Calculated properties

ZrSc₇Sn₄ [#121] was studied in SOGGA, where its volume equals 22.9 Å³/atom.